Computed values

AgMo3 in P2/m, #10 by GGA-PBEsol -> DOS near E_F (about ±0.2 eV) 0.804 states/eV per atom, Fermi velocity averaged over the Fermi surface 3.879 10⁵ m/s, modulus of rigidity (Hill average) 56.78 GPa, polycrystalline Young's modulus (Hill) 156.4 GPa, Voigt-Reuss-Hill Poisson ratio ν_VRH 0.377, longitudinal sound speed in the polycrystalline material 5.233 km s⁻¹
Ga2NiRh3 in P-3m1, #164, +2.25% shear strain between [0001] and [11-20] by GGA-PBEsol -> DOS near E_F (about ±0.2 eV) 0.931 states/eV per atom, spin polarization ratio near the Fermi energy -21.65 %, maximum local spin moment 0.460 μ_B, total energy per atom referenced to zero strain 1.370 meV atom⁻¹, stress in shear 1.516 GPa